First-principles data

We ran HSE06-D3(BJ)//r2SCAN+rVV10 on the etch step (*Si)(*SiF)SiF2 + F2(g) → (*Si)SiF3 + *SiF2 (F2 breaking the Si-Si chain bond; once the site has reacted with 1 F2) on F-terminated Si(110) (one F per surface Si atom) (computational cell spanning 1.25 nm² in the surface plane) (remark: not checked against measurements) and found that its initial-state adsorption energy E_ad (negative for binding) is -0.06 eV and its reaction energy ΔE at the best site identified (product minus isolated reactants) is -7.61 eV.

When the reaction O-H* + Al2Me6 → O-Al2Me5* + CH4 (first ligand exchange) on OH-terminated α-cristobalite SiO2(101) with 4.9 OH nm⁻² as single silanols (calculated in a cell of 1.63 square nanometers) is calculated with r2SCAN+rVV10 (remark: not checked against measurements), the reactant E_ad (negative for exothermic adsorption) is -0.67 eV, the reaction energy after byproduct desorption, relative to the separated reactants is -2.45 eV, the reaction energy ΔE at the best site sampled, with reactants and products at infinite separation is -2.70 eV, the ΔE_rxn from separated reactants to products still adsorbed on the surface is -2.62 eV and the E_des of the gas-phase product is 0.17 eV.